We ran SCAN+rVV10 on K2In2IBr5 (P1) (remark: doubtful: it includes the strain energy of another functional's geometry) and found that its energy of mixing from KInI3 and KInBr3 in the R3 structure is 4.555 meV/atom.